Computed values

Q: What does r2SCAN+rVV10 give for amorphous Ge21Si18S61 (remark: a learned potential made the glass)?
A: The material density is 2.540 g/cm^3, the Young's modulus is 19.4 GPa, the mean coordination number (MCN) is 2.74, the average distance between bonded atoms is 2.234 Å and the E_form is -0.450 eV per atom.

Q: What does r2SCAN+rVV10 give for amorphous silicon aluminum zirconium oxynitride (Si0.57Al0.35Zr0.08O0.644N0.787) (remark: a learned potential made the glass)?
A: The material density is 3.221 g/cm^3, the Young's modulus is 176 GPa, the average number of nearest neighbors per cation is 4.25, the average distance between bonded atoms is 1.804 Å and the E_form is -1.97 eV per atom.

Q: What does a learned potential give for amorphous Si–Ti–O–N (32.3 at.% Si, 2.1 at.% Ti, 59.8 at.% O and 5.9 at.% N)?
A: The mass density ρ_m is 2.335 g/cm^3, the number density is 68.81 atoms/nm³ and the coordination number averaged over all cations is 4.015.

Q: What does r2SCAN give for amorphous Fe0.6B0.25Nb0.15 (remark: a learned potential made the glass)?
A: The material density is 7.488 g/cm^3, the mean coordination number (MCN) is 12.1, the average distance between bonded atoms is 2.512 Å and the E_form is -0.0306 eV per atom.